{"formula": "tetragonal Mn4C5", "sg": "I4/m", "xc": "DFT-r2SCAN", "total magnetic moment per atom [Bohr magnetons per atom]": 0.8}
{"formula": "TaVAu10", "sg": "Imm2", "xc": "DFT-r2SCAN", "remark": "not the ground state", "total magnetic moment per atom [Bohr magnetons per atom]": 0.2}
{"formula": "Ag2TiCrS4", "sg": "P2/m", "xc": "optB86b-vdW", "total magnetic moment per atom [Bohr magnetons per atom]": 0.3}
{"formula": "rhombohedral CaNi4O8", "sg": "R-3m", "case": "uniaxial strain ε = -1% along [0001]", "xc": "DFT-r2SCAN", "total magnetic moment per atom [Bohr magnetons per atom]": 0.2}
{"formula": "rhombohedral CoNi3", "sg": "R-3m", "case": "(0001) in-plane biaxial strain of +2.4%, no out-of-plane cell relaxation", "measured": "unstrained Co0.25Ni0.75 (alloy, fcc, Fm-3m): saturation moment per atom = 0.876 μB (298 K)", "xc": "r2SCAN+rVV10", "total magnetic moment per atom [Bohr magnetons per atom]": 1.0}
{"formula": "cubic Sr2ZrMnO6", "sg": "Fm-3m", "xc": "DFT-r2SCAN", "remark": "not the ground state", "total magnetic moment per atom [Bohr magnetons per atom]": 0.3}
{"formula": "tetragonal La2Rh4CoNiB2", "sg": "I4/mmm", "xc": "PBEsol+SOC", "total magnetic moment per atom [Bohr magnetons per atom]": 0.1}
{"formula": "cubic TiAlCo4", "sg": "F-43m", "xc": "DFT-PBEsol", "remark": "doubtful: two programs disagree under PBEsol", "total magnetic moment per atom [Bohr magnetons per atom]": 0.3}
{"formula": "tetragonal LaMnFePb2", "sg": "I-4m2", "xc": "optB86b-vdW", "remark": "not the ground state", "total magnetic moment per atom [Bohr magnetons per atom]": 1.2}
{"formula": "tetragonal FeCo2AlC", "sg": "P4/mmm", "case": "ε_biax = -2% in the (100) plane", "xc": "DFT-r2SCAN", "total magnetic moment per atom [Bohr magnetons per atom]": 0.8}
{"formula": "Mg2TiAl", "sg": "F222", "xc": "DFT-r2SCAN", "total magnetic moment per atom [Bohr magnetons per atom]": 0.6}
{"formula": "L12 Fe3Pt", "case": "ε_biax = +3% in the (111) plane", "measured": "unstrained Fe3Pt (Cu3Au type, Pm-3m): saturation moment per atom = 2.24 μB (0 K, ordered state)", "xc": "SCAN", "total magnetic moment per atom [Bohr magnetons per atom]": 2.4}